Computed values

Within DFT (PBEsol), Ag1 Al5 Nb1 W2 in C2, #5 (-1% (100) biaxial strain) (remark: doubtful: it relaxed to a cell whose proportions differ from the given one's by over 8%) is found to have a volume per atom of 15.7 Å³ per atom.
Bi1 Ca1 P1 Sr2 in P4/mmm, #123 (3 GPa) was studied in r2SCAN meta-GGA, where its volume per atom equals 33.5 Å³ per atom.
Within PBEsol+DMFT, Fe1 Mn1 Ni1 Pt3 in P4mm, #99 (6 GPa) (remark: not the ground state) is found to have a largest screened d-shell local moment in the paramagnetic phase of 3.483 μB and a largest instantaneous d-shell magnetic moment of 3.668 μB.
Within HSE06 hybrid DFT, Ir1 Mn1 in P4/mmm, #123 (sheared by +1.2% between the [110] and [001] axes) is found to have a theoretical E_gap of 0.00 eV.